First-principles data

1. orthorhombic Ca₂La₃YO₈ [Amm2]: GGA-PBEsol mass density 5.476 g/cm^3, average nearest-neighbor distance 2.112 Å, unit-cell edge length a 5.971 Å, unit-cell parameter b 5.968 Å, c-axis length 12.15 Å, average Ca-site bond length (6 nearest neighbors) 2.194 Å
2. orthorhombic In₄N₂PAs [Amm2]: r²SCAN mass density 5.918 g/cm^3, average nearest-neighbor distance 2.301 Å, unit-cell edge length a 7.860 Å, unit-cell parameter b 7.773 Å, c-axis length 10.90 Å
3. tetragonal LaHgGa₂Al₄ [P4/mmm]: GGA-PBEsol mass density 6.063 g/cm^3, average nearest-neighbor distance 2.660 Å, unit-cell edge length a 4.512 Å, c-axis length 7.894 Å, average Hg-site bond length (8 nearest neighbors) 2.682 Å
4. Hf4CoCu3 [Pmm2]: r²SCAN mass density 12.13 g/cm^3, average nearest-neighbor distance 2.618 Å, unit-cell edge length a 3.219 Å, unit-cell parameter b 4.124 Å, c-axis length 9.932 Å, average Hf-site bond length (7 nearest neighbors) 2.720 Å
5. orthorhombic Au₃RuF₇ [Imm2]: GGA-PBEsol mass density 7.755 g/cm^3, average nearest-neighbor distance 2.016 Å, unit-cell edge length a 7.030 Å, unit-cell parameter b 8.014 Å, c-axis length 6.271 Å, mean first-shell distance at the Au site 2.645 Å
6. hexagonal CoNiAg₂ [P6̄m2]: r²SCAN mass density 9.778 g/cm^3, average nearest-neighbor distance 2.692 Å, unit-cell edge length a 2.692 Å, c-axis length 18.04 Å, average Ag-site bond length (12 nearest neighbors) 2.716 Å
7. monoclinic K₂AgAsSeS₃ [Cm]: GGA-PBEsol mass density 3.430 g/cm^3, average nearest-neighbor distance 2.479 Å, unit-cell edge length a 7.935 Å, unit-cell parameter b 7.935 Å, c-axis length 7.000 Å, angle between the a and c axes of the conventional cell 106.7 degrees
8. rhombohedral In₄AuSb₅ [R3̄m]: r²SCAN mass density 7.712 g/cm^3, average nearest-neighbor distance 2.950 Å, unit-cell edge length a 4.278 Å, c-axis length 51.56 Å, average Au-site bond length (6 nearest neighbors) 2.824 Å
9. rhombohedral LuScO₃ [R3c]: HSE mass density 7.087 g/cm^3, average nearest-neighbor distance 2.089 Å, unit-cell edge length a 5.488 Å, c-axis length 14.44 Å, average Sc-site bond length (6 nearest neighbors) 2.130 Å
10. Ba2MnWO6 [I4/mmm]: GGA-PBEsol (remark: not the ground state) mass density 7.517 g/cm^3, average nearest-neighbor distance 2.140 Å, unit-cell edge length a 5.752 Å, c-axis length 8.139 Å, average Ba-site bond length (8 nearest neighbors) 2.878 Å
11. orthorhombic NiFe₃O₆ [Cmmm]: r²SCAN (remark: not the ground state; doubtful) mass density 5.681 g/cm^3, unit-cell edge length a 6.880 Å, unit-cell parameter b 9.481 Å, c-axis length 2.888 Å, average Fe-site bond length (4 nearest neighbors) 1.852 Å
12. Zr4O2SbS [P-6m2]: r²SCAN mass density 7.037 g/cm^3, average nearest-neighbor distance 2.430 Å, unit-cell edge length a 3.471 Å, c-axis length 12.45 Å, average O-site bond length (6 nearest neighbors) 2.302 Å